Compound; Case; Theory; Remark; min. Ru-Ru bond distance [Å]; d_max(Ru–Ru) [Å]; Surface–adsorbate Ru–O bond length [Å]
Ru(0001) with a quarter monolayer of atomic oxygen adsorbed at hcp hollows in a (2×2) arrangement; "surface Ru atom (bonded to 9 Ru, and to O of the adsorbate; 1.1 Å below the adsorbate-free surface's top heavy atom; one of 2 alike) beside intact adsorbed Hf(OtBu)4, at a coverage of 0.57/nm²"; r2SCAN+rVV10; a bond of the surface opens; 2.62; 2.78; 2.33